1. wurtzite GaN (P63mc), Ca on Ga's site next to Zn on Ga's site, charge -1, spin 1/2, about Cs symmetry, nucleus: Ca with 4 N at 2.21 to 2.26 Å, part of the defect, 2.23 Å from the atom with the most spin: hybrid DFT (HSE06) ⁴³Ca nuclear quadrupole coupling constant -2.67 MHz, quadrupole asymmetry parameter 0.60, integrated spin magnetization in the atom's Voronoi volume 0.042 electrons, s-projected spin magnetization within the atom's PAW sphere 0.006 electrons, p-projected spin magnetization within the atom's PAW sphere 0.011 electrons, atomic d spin population ρ$_d$ (PAW sphere) 0.027 electrons
2. β-gallium sesquioxide (C2/m), defect pair of hafnium substituting for gallium and calcium substituting for gallium (Hf$_{Ga}$–Ca$_{Ga}$), charge +1, spin 1/2, on the Ga site with 6 O at a mean 2.00 Å and the Ga site with 6 O at a mean 2.00 Å, about C1 symmetry, nucleus: Ca with 6 O at 2.15 to 2.31 Å, part of the defect, 2.29 Å from the atom with the most spin: r²SCAN on HSE06 geometries ⁴³Ca nuclear quadrupole coupling constant -3.33 MHz, integrated spin magnetization in the atom's Voronoi volume -0.003 electrons